Calculated properties

With HSE06, we obtain for vanadium substituting for B in BN (space group F-43m, cubic) (charge 0, spin 1, about Td symmetry, nucleus: N with 3 B at 1.52 Å and 1 V at 1.83 Å, 1.83 Å from the atom with the most spin, mean of 4 alike) a p-projected spin magnetization within the atom's PAW sphere of -0.016 electrons.

Calculations on Os substituting for Zr (Os_Zr) in monoclinic ZrO2 (space group P2_1/c, monoclinic) (charge 0, spin 1, about C1 symmetry, nucleus: O with 1 Os at 1.92 Å and 2 Zr at 2.08 to 2.22 Å, 1.92 Å from the atom with the most spin) with HSE06 yield a p-projected spin magnetization within the atom's PAW sphere of 0.097 electrons.

Calculations on F on O's site next to Ge on Al's site in alpha-Al2O3 (space group R-3c) (charge +1, spin 1/2, about C1 symmetry, nucleus: O with 3 Al at 1.86 to 1.98 Å and 1 Ge at 2.09 Å, 2.09 Å from the atom with the most spin) with HSE06 (remark: this charge is never the stable one) yield a p-projected spin magnetization within the atom's PAW sphere of 0.063 electrons.

Calculations on Sr substituting for Hf paired with Mg substituting for Hf (Sr_Hf–Mg_Hf) in ordered Hf0.5Zr0.5O2 (space group Pc, monoclinic) (polar orthorhombic phase, Hf and Zr in alternate (001) planes, charge -1, spin 1/2, about C1 symmetry, nucleus: O with 1 O at 1.33 Å, 1 Mg at 2.13 Å and 1 Zr at 2.27 Å, with the most spin) with HSE06 (remark: this charge is never the stable one) yield a p-projected spin magnetization within the atom's PAW sphere of 0.374 electrons.

Calculations on Lu substituting for Hf (Lu_Hf) in HfO2 (space group Pca2_1, orthorhombic) (charge +1, spin 1, about C1 symmetry, nucleus: O with 3 Hf at 2.07 to 2.17 Å, 2.73 Å from the atom with the most spin) with HSE06 (remark: a lower, rearranged state exists; the electron may be partly the host's own) yield a p-projected spin magnetization within the atom's PAW sphere of 0.041 electrons.

With HSE06, we obtain for interstitial H paired with Al substituting for Si (H_i–Al_Si) in hafnon (HfSiO4) (charge +1, spin 1/2, about C1 symmetry, nucleus: O with 1 Si at 1.63 Å and 2 Hf at 2.12 to 2.33 Å, 2.67 Å from the atom with the most spin) a p-projected spin magnetization within the atom's PAW sphere of 0.052 electrons.